Calculated properties

monoclinic ZrO2, (O_i–Ta_Zr) defect complex, charge 0, spin 1/2, about C1 symmetry, nucleus: O with 2 O at 2.03 to 2.30 Å and 3 Zr at 2.11 to 2.38 Å, part of the defect and with the most spin
functional: HSE06 hybrid DFT
remark: this charge is never the stable one
isotropic ¹⁷O hyperfine coupling a: -58.8 MHz
axial ¹⁷O hyperfine coupling b (A∥ = a + 2b): -94.9 MHz
quadrupole coupling eQVzz/h of ¹⁷O: -8.33 MHz
field-gradient asymmetry η: 0.25
net spin on the atom (in its Voronoi cell): 0.586 electrons
net s spin on the atom (in its PAW sphere): 0.011 electrons

alpha-Al2O3 (space group R-3c), Ga on Al's site next to Ga on Al's site, charge +1, spin 1/2, about C1 symmetry, nucleus: O with 4 Al at 1.89 to 2.08 Å, 2.42 Å from the atom with the most spin
functional: PBEsol on HSE06 geometries
isotropic ¹⁷O hyperfine coupling a: -16.9 MHz
axial ¹⁷O hyperfine coupling b (A∥ = a + 2b): -37.2 MHz
quadrupole coupling eQVzz/h of ¹⁷O: -2.14 MHz
net spin on the atom (in its Voronoi cell): 0.232 electrons

α-quartz SiO2 (space group P3221), Re on Si's site, charge 0, spin 1/2, about C2 symmetry, nucleus: O with 2 Si at 1.61 Å, 4.25 Å from the atom with the most spin, mean of 2 alike
functional: PBEsol on HSE06 geometries
isotropic ¹⁷O hyperfine coupling a: -0.91 MHz
axial ¹⁷O hyperfine coupling b (A∥ = a + 2b): -0.25 MHz
quadrupole coupling eQVzz/h of ¹⁷O: -5.22 MHz
net spin on the atom (in its Voronoi cell): 0.001 electrons

m-HfO2, (Cu_i–Y_Hf) defect complex, charge +1, spin 1/2, about C1 symmetry, nucleus: O with 1 Cu at 1.91 Å and 3 Hf at 2.13 to 2.19 Å, 1.91 Å from the atom with the most spin
functional: DD-PBE0 on HSE06 geometries
isotropic ¹⁷O hyperfine coupling a: -32.4 MHz
axial ¹⁷O hyperfine coupling b (A∥ = a + 2b): -17.2 MHz
quadrupole coupling eQVzz/h of ¹⁷O: -3.24 MHz
net spin on the atom (in its Voronoi cell): 0.094 electrons